First-principles data

Formula  Symmetry  Case  Functional  Remark  Result
Sc4SiGe3  P-1  P-1 order with 25% unlike pairs  DFT-PBEsol  -  density of states within about 0.4 eV of the Fermi level 0.516 states/eV per atom; energy relative to the Cm order -1.715 meV/atom
rhombohedral Al4Ti3C6  R-3m, no. 166  -  DFT-PBEsol  -  density of states within about 0.4 eV of the Fermi level 0.172 states/eV per atom
cubic ordered RhCoHgAl0.75Ga0.25  P-43m, no. 215  -  DFT-PBEsol  doubtful: the average over energy may be far from the value at the Fermi level itself, and can even change the other way  density of states within about 0.4 eV of the Fermi level 0.879 states/eV per atom
orthorhombic Pt10CdIn  Cmmm, no. 65  under biaxial strain of -0.8% in the (001) plane  DFT-PBEsol  -  density of states within about 0.4 eV of the Fermi level 0.855 states/eV per atom; energy relative to the unstrained cell 1.510 meV/atom; mean in-plane stress, positive in tension -1.811 GPa
rhombohedral Ta3PtS4Te4  R3m, no. 160  -  BEEF-vdW  -  density of states within about 0.4 eV of the Fermi level 0.622 states/eV per atom
tetragonal Ca3Mo2O7  I4/mmm, no. 139  -  DFT-r2SCAN  -  density of states within about 0.4 eV of the Fermi level 0.388 states/eV per atom
La3Y3P2As4  C2  -1.5% uniaxial strain along [010]  DFT-r2SCAN  -  density of states within about 0.4 eV of the Fermi level 0.087 states/eV per atom; energy relative to the unstrained cell 2.171 meV/atom; uniaxial stress, positive in tension -1.733 GPa
monoclinic Sc3As2Se  C2/m, no. 12  C2/m-ordered  v2-sregTM  -  density of states within about 0.4 eV of the Fermi level 0.346 states/eV per atom